DFT results

r²SCAN+rVV10 gives CsLiPu2Se4 (space group Cmcm) a nearest neighbours (Li–Se) of 2.50 Å, a nearest neighbours (Pu–Se) of 2.90 Å and a nearest neighbours (Cs–Se) of 3.51 Å.

r²SCAN+U predicts that Ba4LuMn3O12 (space group R-3m) has a nearest neighbours (Mn–O) of 1.84 Å, a nearest neighbours (Lu–O) of 2.16 Å and a nearest neighbours (Ba–O) of 2.84 Å.

r²SCAN+rVV10 predicts that C15H12BrClN2O3 (space group Cc) has a nearest neighbours (C–Cl) of 1.74 Å and a nearest neighbours (C–Br) of 1.89 Å.

DFT (r2SCAN) predicts that NbMoRh6 (space group P4/mmm) has a nearest neighbours (Rh–Rh) of 2.68 Å, a nearest neighbours (Mo–Rh) of 2.70 Å and a nearest neighbours (Nb–Rh) of 2.72 Å.

DFT (r2SCAN) gives PtSnTe (space group P213) a nearest neighbours (Pt–Sn) of 2.69 Å and a nearest neighbours (Pt–Te) of 2.73 Å.

r²SCAN+U gives KCuZrF7 (space group Cmcm) a nearest neighbours (Cu–F) of 1.86 Å, a nearest neighbours (Zr–F) of 2.01 Å and a nearest neighbours (K–F) of 2.69 Å.

DFT (r2SCAN) predicts that CaY2Mg (space group P4mm) has a nearest neighbours (Y–Mg) of 3.35 Å, a nearest neighbours (Ca–Mg) of 3.45 Å and a nearest neighbours (Y–Y) of 3.55 Å.

DFT (r2SCAN) gives Sr2UO5 (space group P21/c) a nearest neighbours (U–O) of 1.97 Å and a nearest neighbours (Sr–O) of 2.44 Å.

DFT (r2SCAN) predicts that MgAgIn (space group I4mm) has a nearest neighbours (Mg–In) of 2.90 Å and a nearest neighbours (Ag–In) of 2.97 Å.

DFT (r2SCAN) gives NiPt3B (space group C2/m) a nearest neighbours (Ni–B) of 2.01 Å and a nearest neighbours (Pt–B) of 2.17 Å.

DFT (r2SCAN) predicts that MnPd5Sn (space group P4/mmm) has a nearest neighbours (Pd–Sn) of 2.67 Å, a nearest neighbours (Mn–Pd) of 2.76 Å and a nearest neighbours (Pd–Pd) of 2.76 Å.

r²SCAN+rVV10 gives C8H8BrNO4S (space group P-1) a nearest neighbours (H–O) of 1.01 Å, a nearest neighbours (H–N) of 1.02 Å, a nearest neighbours (C–H) of 1.08 Å, a nearest neighbours (C–O) of 1.23 Å, a nearest neighbours (C–C) of 1.39 Å and a nearest neighbours (O–S) of 1.44 Å.

DFT (r2SCAN) gives SrZnInGa2 (space group Imm2) a nearest neighbours (Zn–Ga) of 2.49 Å, a nearest neighbours (Zn–In) of 2.71 Å and a nearest neighbours (Sr–Ga) of 3.35 Å.

DFT (r2SCAN) predicts that YMgGa (space group P63/mmc) has a nearest neighbours (Y–Ga) of 2.88 Å and a nearest neighbours (Mg–Mg) of 3.07 Å.

r²SCAN+rVV10 predicts that La4Te3S (space group Cmmm) has a nearest neighbours (La–S) of 2.94 Å and a nearest neighbours (La–Te) of 3.17 Å.

r²SCAN+rVV10 predicts that RbHoSeS (space group R3m) has a nearest neighbours (Ho–S) of 2.76 Å, a nearest neighbours (Ho–Se) of 2.85 Å and a nearest neighbours (Rb–S) of 3.32 Å.

DFT (r2SCAN) predicts that MgPd5Au2 (space group I4/mmm) has a nearest neighbours (Mg–Pd) of 2.80 Å, a nearest neighbours (Pd–Au) of 2.80 Å and a nearest neighbours (Pd–Pd) of 2.80 Å.

DFT (r2SCAN) predicts that Pr4O3Br4 (space group Pmm2) has a nearest neighbours (Pr–O) of 2.35 Å and a nearest neighbours (Pr–Br) of 3.22 Å.

DFT (r2SCAN) predicts that Mn2Fe2NiIrGa2 (space group P-4m2) has a nearest neighbours (Fe–Ga) of 2.47 Å, a nearest neighbours (Ni–Ga) of 2.47 Å, a nearest neighbours (Mn–Fe) of 2.49 Å and a nearest neighbours (Mn–Ir) of 2.60 Å.

DFT (r2SCAN) gives LaTmS3 (space group P21/m) a nearest neighbours (Tm–S) of 2.60 Å and a nearest neighbours (La–S) of 2.88 Å.

DFT (r2SCAN) gives KAgCrO4 (space group P21/m) a nearest neighbours (Cr–O) of 1.64 Å, a nearest neighbours (Ag–O) of 2.28 Å and a nearest neighbours (K–O) of 2.67 Å.

DFT (r2SCAN) gives RbSrPdF6 (space group Imma) a nearest neighbours (Pd–F) of 1.96 Å, a nearest neighbours (Sr–F) of 2.36 Å and a nearest neighbours (Rb–F) of 2.81 Å.

r²SCAN+rVV10 gives Sn2GeS4 (space group Cm) a nearest neighbours (Ge–S) of 2.19 Å and a nearest neighbours (Sn–S) of 2.68 Å.

DFT (r2SCAN) predicts that La2BC2 (space group I4/mmm) has a nearest neighbours (B–C) of 1.48 Å and a nearest neighbours (La–C) of 2.50 Å.